Relaxed structures from a DFT study of an O vacancy near the interface of GeO2 on Ge(001)

They can include metastable forms and reference structures, such as a clean host or a free molecule. Learned potentials proposed many of the starting structures, and made any amorphous part.

A reaction's end (Ge124H8O63), relaxed in r2SCAN:
195
Lattice="11.3532 0 0 0 11.3532 0 0.4811 -0.3806 28.5721" pbc="T T T"
O 4.979 4.84 0.128
H 4.316 9.302 0.054
O 5.759 0.522 0.582
O 3.158 2.807 0.828
O 8.587 8.224 0.785
H 11.126 5.387 0.976
Ge 7.179 1.324 1.323
Ge 2.015 7.417 1.29
Ge 9.767 9.456 1.353
Ge 1.974 1.629 1.461
Ge 4.268 4.014 1.526
Ge 10.169 4.337 1.54
Ge 3.851 9.158 1.486
Ge 7.456 7.108 1.653
Ge 0.193 8.372 2.684
Ge 3.052 11.161 2.726
Ge 8.59 11.169 2.669
Ge 0.177 2.733 2.764
Ge 5.906 2.768 2.834
Ge 2.932 5.618 2.757
Ge 5.732 8.344 2.851
Ge 8.742 5.59 3.029
Ge 10.068 1.246 4.097
Ge 4.491 1.238 4.172
Ge 1.548 4.179 4.206
Ge 7.181 9.838 4.187
Ge 1.524 9.859 4.163
Ge 7.261 4.151 4.312
Ge 4.397 6.894 4.274
Ge 10.217 7.024 4.287
Ge 3.024 2.709 5.542
Ge 8.71 2.677 5.605
Ge 2.968 8.407 5.587
Ge 8.679 8.44 5.582
Ge 0.115 11.238 5.598
Ge 5.817 5.529 5.708
Ge 0.203 5.563 5.702
Ge 5.856 11.241 5.673
Ge 1.578 1.313 6.974
Ge 10.105 4.118 7.043
Ge 7.276 7.004 7.016
Ge 4.405 9.805 7.027
Ge 7.293 1.296 7.066
Ge 4.404 4.087 7.068
Ge 1.615 6.991 7.08
Ge 10.074 9.829 7.053
Ge 2.988 -0.107 8.409
Ge 0.19 2.711 8.441
Ge 8.675 5.565 8.42
Ge 5.852 8.403 8.443
Ge 8.69 -0.112 8.497
Ge 5.857 2.703 8.47
Ge 3.023 5.553 8.483
Ge 0.155 8.395 8.457
Ge 1.596 9.824 9.843
Ge 4.411 1.285 9.856
Ge 10.139 1.305 9.887
Ge 1.587 4.127 9.88
Ge 7.275 4.162 9.853
Ge 4.465 6.975 9.882
Ge 10.083 6.962 9.868
Ge 7.254 9.814 9.892
Ge 0.201 -0.138 11.286
Ge 5.811 -0.124 11.286
Ge 3.023 2.714 11.292
Ge 8.725 2.776 11.253
Ge 5.868 5.548 11.304
Ge 11.502 5.536 11.276
Ge 3.036 8.423 11.256
Ge 8.678 8.386 11.3
Ge 7.254 1.369 12.591
Ge 1.598 6.982 12.611
Ge 1.624 1.269 12.707
Ge 4.436 4.14 12.722
Ge 7.266 6.964 12.736
Ge 10.138 9.795 12.699
Ge 10.121 4.138 12.762
Ge 4.412 9.826 12.751
Ge 8.668 -0.046 13.951
Ge 5.882 2.716 14.113
Ge 11.574 2.661 14.125
Ge 2.967 5.583 14.062
Ge 0.246 8.349 14.1
Ge 5.816 8.376 14.144
Ge 3.012 -0.103 14.211
Ge 8.72 5.601 14.176
Ge 7.324 9.863 15.364
Ge 10.104 1.216 15.481
Ge 1.623 4.132 15.502
Ge 7.278 4.155 15.545
Ge 4.539 1.265 15.594
Ge 4.286 7.014 15.56
Ge 10.218 6.962 15.598
Ge 1.585 9.784 15.614
Ge 9.181 8.929 16.617
Ge 8.933 2.876 16.813
Ge 3.369 3.029 16.848
Ge 5.647 5.46 16.823
Ge 10.985 10.695 16.792
Ge 5.982 -0.212 16.915
Ge 11.367 5.261 16.954
Ge 2.934 8.403 17.162
O 10.075 4.104 17.32
O 4.521 4.243 17.483
H 6.856 0.65 17.826
O 6.37 6.478 18.096
O 1.764 7.49 18.199
O 8.387 8.739 18.197
O 2.662 2.366 18.337
H 0.598 5.478 18.323
O 8.471 2.182 18.391
Ge 4.641 9.725 18.39
O 11.317 -0.158 18.478
O 10.645 7.334 19.282
O 3.805 10.999 19.329
O 6.741 4.018 19.54
O 5.671 8.855 19.556
Ge 6.387 7.267 19.657
Ge 0.957 7.973 19.74
Ge 9.225 8.282 19.67
Ge 8.224 3.099 19.852
Ge 11.437 10.217 19.944
Ge 2.625 2.989 19.96
O 1.07 3.72 20.216
O 3.78 4.275 20.196
O 9.608 4.082 20.26
O 3.037 8.331 20.296
O 7.95 7.381 20.454
O 9.79 9.746 20.462
Ge 5.444 4.504 20.636
H 3.439 7.521 20.647
O 5.485 6.249 20.799
Ge 3.948 0.294 20.933
H 3.162 9.032 20.988
O 0.838 -0.099 21.121
O 2.918 1.688 21.092
O 7.959 2.03 21.203
Ge 11.008 3.692 21.234
O 5.576 0.755 21.348
O 1.068 7.157 21.337
O 3.542 10.284 21.974
Ge 6.478 2.038 22.121
O 10.778 2.19 22.064
O 5.76 3.638 22.125
Ge 11.563 0.712 22.531
O 11.081 4.893 22.473
O 5.632 8.425 22.592
Ge 11.699 6.485 22.763
O 10.364 11.018 23.211
Ge 4.462 9.555 23.292
O 10.318 7.346 23.474
O 1.501 0.915 23.685
O 3.393 2.969 23.69
O 7.594 6.328 23.696
O 6.852 1.705 23.779
Ge 6.048 7.156 23.768
O 4.579 6.163 23.936
O 1.63 6.304 23.956
H 3.859 3.708 24.1
O 3.199 8.679 24.123
O 5.06 10.89 24.221
O 7.963 10.503 24.467
Ge 2.107 2.256 24.621
Ge 9.145 6.619 24.577
Ge 3.121 6.985 24.569
Ge 6.603 0.224 24.656
Ge 9.616 -0.278 24.79
O 0.813 3.409 24.823
O 9.915 5.171 25.183
O 5.991 8.231 25.165
H 9.66 1.077 25.467
O 10.306 9.781 25.726
Ge 11.185 4.261 25.977
O 8.683 7.599 25.962
O 2.787 1.594 26.091
O 6.494 0.704 26.332
O 3.078 6.758 26.303
O 1.624 10.273 26.406
Ge 7.063 7.993 26.516
O 10.371 2.968 26.846
O 11.802 7.751 26.905
Ge 11.508 9.47 26.923
Ge 2.647 0.164 27.07
O 0.872 5.088 27.127
O 6.374 6.585 27.275
Ge 1.707 6.626 27.422
O 4.199 10.751 27.367
O 6.908 9.448 27.468
Ge 5.934 10.929 27.537
O 8.083 4.309 27.675
Ge 9.324 3.189 28.245
Ge 6.935 5.4 28.448
O 1.801 0.59 28.537
O 8.583 1.609 28.535
O 10.899 9.915 28.504

A reaction's end (Ge124H8O63), relaxed in r2SCAN:
195
Lattice="11.3532 0 0 0 11.3532 0 0.4811 -0.3806 28.5721" pbc="T T T"
O 5.013 4.832 0.097
H 4.377 9.26 0.062
O 5.797 0.554 0.601
O 3.17 2.828 0.81
O 8.57 8.232 0.782
H 11.153 5.42 1.022
Ge 7.22 1.376 1.306
Ge 2.03 7.444 1.267
Ge 9.753 9.478 1.3
Ge 1.964 1.657 1.414
Ge 4.285 4.032 1.503
Ge 10.184 4.352 1.524
Ge 3.869 9.165 1.483
Ge 7.448 7.112 1.654
Ge 0.193 8.399 2.642
Ge 8.607 11.193 2.648
Ge 2.941 5.635 2.734
Ge 3.048 11.179 2.684
Ge 0.183 2.744 2.753
Ge 5.918 2.79 2.824
Ge 5.735 8.351 2.862
Ge 8.74 5.59 3.016
Ge 4.487 1.253 4.145
Ge 10.077 1.256 4.092
Ge 1.525 9.876 4.139
Ge 1.555 4.196 4.189
Ge 7.191 9.858 4.17
Ge 7.262 4.163 4.315
Ge 4.395 6.899 4.275
Ge 10.218 7.042 4.256
Ge 3.024 2.719 5.53
Ge 8.71 2.681 5.602
Ge 2.961 8.416 5.577
Ge 8.681 8.451 5.567
Ge 0.119 11.244 5.593
Ge 5.814 5.536 5.713
Ge 0.202 5.579 5.682
Ge 5.851 11.251 5.654
Ge 1.578 1.323 6.971
Ge 10.105 4.129 7.031
Ge 7.276 7.017 7.011
Ge 4.405 9.812 7.015
Ge 10.073 9.833 7.05
Ge 7.286 1.298 7.06
Ge 4.399 4.09 7.071
Ge 1.61 6.998 7.075
Ge 2.989 -0.102 8.403
Ge 0.182 2.719 8.44
Ge 8.673 5.57 8.415
Ge 5.844 8.407 8.442
Ge 8.68 -0.113 8.498
Ge 5.85 2.699 8.472
Ge 3.01 5.553 8.486
Ge 0.15 8.398 8.459
Ge 7.266 4.164 9.847
Ge 1.595 9.83 9.839
Ge 4.405 1.281 9.866
Ge 10.127 1.309 9.889
Ge 1.577 4.124 9.896
Ge 4.454 6.976 9.884
Ge 10.082 6.957 9.872
Ge 7.244 9.812 9.902
Ge 0.204 -0.131 11.286
Ge 5.795 -0.132 11.306
Ge 3.01 2.701 11.308
Ge 8.707 2.777 11.258
Ge 5.848 5.534 11.302
Ge 11.494 5.536 11.3
Ge 3.023 8.426 11.263
Ge 8.67 8.374 11.302
Ge 7.229 1.376 12.605
Ge 1.595 6.988 12.637
Ge 1.617 1.259 12.745
Ge 4.413 4.131 12.738
Ge 7.25 6.941 12.728
Ge 10.143 9.79 12.68
Ge 10.104 4.127 12.778
Ge 4.384 9.821 12.779
Ge 8.686 -0.041 13.915
Ge 5.831 2.693 14.146
Ge 2.964 5.586 14.094
Ge 5.803 8.349 14.133
Ge 11.584 8.356 14.119
Ge 11.564 2.663 14.156
Ge 8.677 5.569 14.187
Ge 2.981 -0.127 14.282
Ge 7.335 9.852 15.28
Ge 10.113 1.175 15.489
Ge 1.617 4.139 15.544
Ge 7.239 4.115 15.569
Ge 10.183 6.948 15.575
Ge 4.309 6.994 15.597
Ge 4.505 1.249 15.676
Ge 1.55 9.746 15.708
Ge 9.154 8.918 16.569
Ge 8.905 2.811 16.798
Ge 3.317 3.04 16.948
Ge 5.642 5.421 16.885
Ge 10.938 10.671 16.886
Ge 6.031 11.089 16.871
Ge 11.306 5.254 16.959
Ge 2.957 8.354 17.214
O 10.017 4.082 17.259
O 4.481 4.246 17.562
H 6.914 0.569 17.797
O 8.289 8.69 18.108
O 6.423 6.355 18.183
O 1.92 7.288 18.298
O 8.504 2.075 18.38
O 2.426 2.552 18.407
H 0.367 5.554 18.383
Ge 4.7 9.691 18.361
O 11.22 -0.177 18.568
O 4.177 -0.182 19.209
O 10.744 8.011 19.326
O 6.719 3.812 19.572
O 5.498 8.697 19.612
Ge 6.39 7.194 19.718
Ge 1.111 7.99 19.719
Ge 9.087 8.576 19.653
O 2.01 9.498 19.711
Ge 8.254 2.976 19.848
Ge 2.56 2.969 20.095
O 9.623 4.01 20.138
O 9.196 10.177 20.337
Ge 10.829 10.888 20.252
O 3.852 4.11 20.352
O 7.986 7.474 20.439
O 1.132 3.806 20.621
H 2.407 9.621 20.598
Ge 5.518 4.394 20.728
Ge 4.037 0.295 20.867
O 5.66 6.122 20.913
O 10.997 1.137 20.951
O 2.772 1.482 20.997
H 11.644 10.012 21.173
O 8.076 1.958 21.258
Ge 10.897 3.972 21.325
O 5.603 0.797 21.408
O 1.297 7.54 21.408
O 3.555 10.248 21.816
O 10.791 5.581 21.947
Ge 6.598 1.989 22.192
O 5.915 3.6 22.243
O 5.704 8.423 22.558
Ge 11.023 1.327 22.702
Ge 0.411 6.768 22.729
O 10.601 3.017 22.763
Ge 4.435 9.503 23.141
O 9.9 0.164 23.309
O 3.374 2.788 23.52
O 1.147 1.063 23.615
O 10.463 7.625 23.59
O 7.716 6.447 23.692
O 6.966 1.567 23.825
O 1.683 6.261 23.827
Ge 6.117 7.183 23.758
H 3.901 3.505 23.894
O 4.661 6.16 23.926
O 3.198 8.635 24.015
O 5 10.837 24.117
Ge 2.073 2.229 24.538
Ge 3.163 6.949 24.497
Ge 9.258 6.772 24.58
Ge 6.519 0.113 24.675
O 7.88 10.363 24.677
O 1.076 3.602 24.93
Ge 9.462 -0.235 24.964
O 10.089 5.3 25.057
O 6.011 8.238 25.168
O 10.507 9.842 25.511
H 9.417 0.961 25.888
O 2.808 1.436 25.913
Ge 11.249 4.344 25.965
O 8.743 7.677 26.004
O 3.052 6.742 26.231
O 6.346 0.686 26.317
Ge 7.092 8.028 26.514
O 1.713 10.144 26.506
O 10.373 3.035 26.751
O 11.764 7.733 26.884
Ge 11.503 9.454 26.87
Ge 2.641 0.147 27.062
O 0.837 5.135 27.221
O 6.408 6.609 27.259
Ge 1.72 6.66 27.401
O 6.9 9.462 27.498
O 4.168 10.775 27.52
O 8.131 4.37 27.638
Ge 5.911 10.931 27.583
Ge 9.364 3.235 28.191
Ge 6.955 5.42 28.429
O 10.771 9.929 28.392
O 1.756 0.718 28.46
O 8.598 1.665 28.494

A reaction's end (Ge124H8O63), relaxed in r2SCAN:
195
Lattice="11.3532 0 0 0 11.3532 0 0.4811 -0.3806 28.5721" pbc="T T T"
O 4.989 4.831 0.103
H 4.333 9.275 0.051
O 5.782 0.551 0.605
O 3.154 2.816 0.817
O 8.565 8.219 0.782
H 11.131 5.417 1
Ge 7.208 1.358 1.319
Ge 2.022 7.421 1.277
Ge 9.75 9.462 1.303
Ge 1.961 1.64 1.438
Ge 4.271 4.02 1.506
Ge 10.171 4.35 1.523
Ge 3.851 9.157 1.479
Ge 7.44 7.1 1.651
Ge 0.185 8.385 2.645
Ge 8.598 11.177 2.648
Ge 0.17 2.741 2.75
Ge 2.934 5.623 2.742
Ge 3.044 11.168 2.7
Ge 5.908 2.783 2.826
Ge 5.723 8.345 2.849
Ge 8.732 5.587 3.018
Ge 4.48 1.247 4.15
Ge 10.062 1.253 4.084
Ge 1.511 9.868 4.14
Ge 1.541 4.188 4.187
Ge 7.176 9.849 4.164
Ge 7.251 4.161 4.312
Ge 4.385 6.899 4.271
Ge 10.206 7.038 4.258
Ge 3.011 2.714 5.525
Ge 8.697 2.679 5.596
Ge 2.948 8.413 5.573
Ge 8.665 8.447 5.561
Ge 0.102 11.243 5.584
Ge 5.802 5.537 5.706
Ge 0.19 5.574 5.677
Ge 5.843 11.246 5.651
Ge 1.56 1.321 6.959
Ge 10.092 4.128 7.025
Ge 7.26 7.018 7.005
Ge 4.389 9.813 7.009
Ge 10.052 9.835 7.037
Ge 7.273 1.299 7.052
Ge 4.383 4.091 7.058
Ge 1.593 6.996 7.067
Ge 2.966 -0.1 8.389
Ge 0.171 2.72 8.43
Ge 8.658 5.572 8.403
Ge 5.828 8.409 8.434
Ge 11.48 8.399 8.441
Ge 8.664 -0.111 8.486
Ge 5.833 2.701 8.457
Ge 2.996 5.554 8.472
Ge 4.377 1.291 9.845
Ge 7.251 4.165 9.829
Ge 1.573 9.826 9.817
Ge 10.114 1.308 9.87
Ge 1.565 4.131 9.882
Ge 4.436 6.978 9.869
Ge 10.056 6.969 9.859
Ge 7.221 9.824 9.89
Ge 8.688 2.773 11.232
Ge 2.996 8.424 11.242
Ge 5.755 -0.125 11.282
Ge 11.54 -0.134 11.262
Ge 3.004 2.719 11.3
Ge 5.838 5.542 11.281
Ge 11.475 5.546 11.271
Ge 8.644 8.39 11.293
Ge 7.191 1.382 12.569
Ge 1.569 6.99 12.619
Ge 1.605 1.257 12.706
Ge 10.084 4.137 12.733
Ge 4.421 4.15 12.734
Ge 7.213 6.964 12.716
Ge 10.124 9.802 12.669
Ge 4.349 9.822 12.755
Ge 8.623 -0.044 13.876
Ge 5.854 2.721 14.146
Ge 11.539 2.66 14.089
Ge 2.956 5.603 14.072
Ge 8.663 5.588 14.136
Ge 5.738 8.352 14.134
Ge 11.575 8.371 14.107
Ge 2.96 -0.121 14.256
Ge 7.299 9.828 15.265
Ge 10.028 1.234 15.403
Ge 1.611 4.116 15.465
Ge 10.16 6.943 15.532
Ge 4.513 1.246 15.629
Ge 7.255 4.182 15.574
Ge 4.222 7.035 15.636
Ge 1.505 9.795 15.706
Ge 9.1 8.879 16.56
Ge 10.794 10.693 16.722
Ge 8.953 2.911 16.805
Ge 6.086 -0.202 16.852
Ge 3.333 3.034 16.871
Ge 11.368 5.288 16.873
Ge 5.611 5.471 16.872
O 10.163 4.074 17.335
Ge 2.943 8.519 17.288
O 4.494 4.226 17.498
H 6.995 0.664 17.721
H 0.638 5.73 18.181
O 6.311 6.422 18.2
O 8.341 8.768 18.172
O 10.561 -0.118 18.403
H 1.602 0.824 18.381
O 8.483 2.198 18.365
O 2.539 2.486 18.382
Ge 4.827 9.729 18.369
O 1.751 -0.127 18.512
O 2.037 7.75 18.662
H 2.683 -0.142 18.837
O 4.179 -0.229 19.313
O 10.634 7.47 19.335
O 6.814 3.967 19.618
Ge 9.154 8.383 19.683
O 5.539 8.745 19.656
Ge 6.351 7.202 19.767
Ge 0.808 8.277 19.835
Ge 8.32 3.076 19.858
Ge 11.201 10.512 19.882
Ge 2.692 2.997 20.058
O 9.72 4.059 20.173
O 3.929 4.188 20.26
O 1.196 3.78 20.429
O 7.948 7.401 20.459
O 9.668 9.799 20.566
Ge 5.566 4.436 20.768
O 0.354 0.451 20.939
Ge 4.128 0.283 20.988
O 2.98 1.587 21.044
O 5.627 6.162 20.991
O 8.136 2.006 21.225
Ge 11.046 3.892 21.298
O 5.742 0.729 21.423
O 1.187 7.694 21.469
O 3.576 10.275 21.91
Ge 6.683 1.983 22.19
O 5.91 3.557 22.241
O 10.985 5.365 22.184
O 10.792 2.618 22.447
Ge 11.331 0.965 22.561
O 5.725 8.443 22.592
Ge 0.437 6.779 22.766
O 10.102 -0.067 23.197
Ge 4.479 9.534 23.212
O 3.396 2.834 23.611
O 10.436 7.559 23.607
O 1.342 0.912 23.662
O 7.712 6.414 23.721
O 7.072 1.586 23.824
Ge 6.137 7.194 23.78
O 1.726 6.323 23.87
H 3.893 3.553 24.021
O 4.681 6.178 23.966
O 3.265 8.684 24.13
O 5.085 10.881 24.151
Ge 2.088 2.202 24.576
Ge 9.251 6.725 24.616
Ge 3.202 6.988 24.552
O 7.969 10.378 24.636
Ge 6.622 0.135 24.684
O 0.943 3.494 24.838
Ge 9.59 -0.281 24.858
O 10.034 5.243 25.127
O 6.055 8.26 25.185
O 10.519 9.769 25.537
H 9.608 0.987 25.686
O 2.779 1.503 26.022
Ge 11.242 4.291 25.966
O 8.754 7.638 26.041
O 6.454 0.686 26.334
O 3.097 6.746 26.283
Ge 7.111 8.017 26.543
O 1.726 10.138 26.506
O 10.383 2.998 26.795
O 11.788 7.701 26.925
Ge 11.531 9.424 26.889
Ge 2.656 0.134 27.081
O 0.906 5.074 27.169
O 6.398 6.601 27.27
Ge 1.741 6.617 27.415
O 6.921 9.451 27.527
O 4.208 10.771 27.46
O 8.103 4.332 27.646
Ge 5.946 10.93 27.573
Ge 9.347 3.213 28.207
Ge 6.941 5.402 28.431
O 10.793 9.909 28.406
O 1.773 0.635 28.506
O 8.601 1.637 28.517

A reaction's end (Ge124H8O63), relaxed in r2SCAN:
195
Lattice="11.3532 0 0 0 11.3532 0 0.4811 -0.3806 28.5721" pbc="T T T"
H 4.303 9.305 0.05
O 4.957 4.889 0.142
O 5.772 0.519 0.529
O 3.161 2.826 0.822
O 8.608 8.225 0.777
H 11.108 5.402 0.969
Ge 7.176 1.305 1.309
Ge 2.015 7.418 1.294
Ge 1.975 1.638 1.427
Ge 9.79 9.447 1.364
Ge 4.268 4.03 1.529
Ge 10.162 4.351 1.548
Ge 3.845 9.163 1.484
Ge 7.46 7.117 1.635
Ge 0.177 2.74 2.747
Ge 0.195 8.365 2.703
Ge 3.04 11.171 2.713
Ge 8.588 11.164 2.662
Ge 5.907 2.766 2.818
Ge 2.929 5.625 2.765
Ge 5.732 8.351 2.84
Ge 8.731 5.604 3.031
Ge 10.059 1.26 4.082
Ge 4.478 1.251 4.162
Ge 1.537 4.186 4.202
Ge 7.175 9.844 4.183
Ge 1.517 9.873 4.164
Ge 7.249 4.159 4.304
Ge 4.392 6.909 4.272
Ge 10.205 7.03 4.298
Ge 3.014 2.723 5.54
Ge 8.702 2.691 5.598
Ge 2.962 8.423 5.587
Ge 8.668 8.454 5.586
Ge 0.1 11.258 5.59
Ge 5.806 5.541 5.705
Ge 0.192 5.568 5.704
Ge 5.845 11.253 5.665
Ge 1.556 1.335 6.97
Ge 10.088 4.135 7.045
Ge 7.259 7.023 7.016
Ge 4.391 9.825 7.027
Ge 10.057 9.855 7.05
Ge 7.278 1.317 7.058
Ge 4.388 4.107 7.067
Ge 1.6 7.008 7.077
Ge 2.962 -0.086 8.401
Ge 0.174 2.737 8.446
Ge 8.659 5.588 8.419
Ge 5.834 8.424 8.445
Ge 11.492 8.423 8.449
Ge 8.671 -0.086 8.497
Ge 5.841 2.723 8.466
Ge 3.005 5.572 8.486
Ge 4.378 1.311 9.842
Ge 7.251 4.192 9.85
Ge 1.574 9.848 9.844
Ge 10.117 1.335 9.889
Ge 1.569 4.153 9.895
Ge 4.441 7 9.885
Ge 10.061 7 9.86
Ge 7.228 9.848 9.893
Ge 5.76 -0.097 11.277
Ge 11.535 -0.106 11.287
Ge 3.01 2.733 11.303
Ge 8.698 2.81 11.251
Ge 5.839 5.572 11.306
Ge 11.489 5.595 11.273
Ge 8.65 8.419 11.298
Ge 3.015 8.453 11.263
Ge 7.181 1.42 12.564
Ge 1.583 7.029 12.638
Ge 1.62 1.276 12.723
Ge 4.41 4.17 12.739
Ge 10.097 4.201 12.734
Ge 7.221 7.008 12.731
Ge 10.106 9.838 12.691
Ge 4.377 9.855 12.772
Ge 8.582 -0.009 13.889
Ge 11.57 2.731 14.066
Ge 5.852 2.754 14.147
Ge 2.954 5.617 14.089
Ge 11.586 8.425 14.114
Ge 8.677 5.649 14.151
Ge 5.77 8.403 14.17
Ge 2.984 -0.106 14.279
Ge 10.025 1.325 15.318
Ge 7.286 9.904 15.361
Ge 1.61 4.15 15.512
Ge 10.179 7.016 15.547
Ge 4.511 1.296 15.645
Ge 7.257 4.223 15.557
Ge 4.255 7.03 15.624
Ge 1.541 9.798 15.745
Ge 9.185 9.005 16.565
Ge 10.871 10.88 16.676
Ge 8.948 2.957 16.766
Ge 3.342 3.064 16.917
Ge 11.344 5.326 16.895
Ge 5.645 5.499 16.895
Ge 5.986 -0.176 16.955
Ge 2.913 8.347 17.316
O 10.098 4.152 17.354
O 4.508 4.273 17.526
H 6.877 0.667 17.866
H 0.592 5.728 18.22
O 6.387 6.495 18.18
O 8.465 8.804 18.182
O 10.659 0.382 18.272
O 8.434 2.238 18.302
O 2.622 2.421 18.41
Ge 4.668 9.696 18.394
O 2.2 7.392 18.691
O 1.106 9.915 18.897
H 1.964 10.342 19.128
O 3.683 10.889 19.335
O 10.817 7.599 19.388
O 6.712 3.97 19.519
Ge 9.301 8.427 19.667
O 5.545 8.784 19.651
Ge 11.153 10.854 19.688
Ge 8.213 3.081 19.805
Ge 6.418 7.266 19.759
Ge 1.12 7.828 20.047
Ge 2.637 2.993 20.062
O 9.591 4.041 20.294
O 3.779 4.302 20.265
O 1.028 3.544 20.404
O 9.848 9.932 20.407
O 8.027 7.53 20.461
Ge 5.465 4.452 20.676
Ge 3.953 0.196 20.942
O 0.688 0.28 20.95
O 5.702 6.165 20.946
H 1.487 8.944 21.002
O 3.06 1.671 21.121
O 7.963 1.897 21.058
O 5.629 0.571 21.249
O 1.159 6.513 21.256
Ge 10.924 3.627 21.359
Ge 6.512 1.877 22.022
O 3.466 10.241 21.981
O 5.784 3.47 22.089
O 10.556 2.178 22.258
Ge 11.513 0.762 22.555
O 10.962 4.776 22.646
O 5.666 8.373 22.556
Ge 0.438 6.29 22.824
Ge 4.432 9.462 23.211
O 10.511 10.877 23.234
O 10.464 7.289 23.493
O 1.545 0.966 23.585
O 6.915 1.54 23.67
O 3.382 3.059 23.67
O 7.686 6.329 23.658
Ge 6.117 7.123 23.734
O 1.714 6.146 24.024
O 4.679 6.09 23.965
H 3.949 3.674 24.149
O 3.216 8.562 24.088
O 5.077 10.779 24.16
O 8.019 10.385 24.395
Ge 6.632 0.081 24.576
Ge 2.144 2.261 24.593
Ge 9.225 6.604 24.565
Ge 3.204 6.884 24.585
Ge 9.642 11.01 24.757
O 0.805 3.341 24.86
O 6.057 8.206 25.128
H 9.637 1.059 25.337
O 9.937 5.167 25.266
O 10.284 9.803 25.827
O 8.744 7.595 25.937
O 2.875 1.554 26.015
Ge 11.215 4.236 26.011
O 6.551 0.604 26.245
O 3.149 6.713 26.328
O 1.645 10.28 26.368
Ge 7.118 7.964 26.482
O 10.395 2.95 26.883
O 0.511 7.739 26.862
Ge 11.558 9.456 26.931
Ge 2.692 0.153 27.029
O 0.923 5.063 27.144
O 6.426 6.546 27.219
O 4.231 10.726 27.336
Ge 1.751 6.608 27.415
O 6.926 9.394 27.471
Ge 5.972 10.887 27.491
O 8.052 4.244 27.697
Ge 9.329 3.169 28.262
Ge 6.943 5.394 28.436
O 1.839 0.615 28.482
O 8.624 1.574 28.547
O 11.021 9.871 28.547
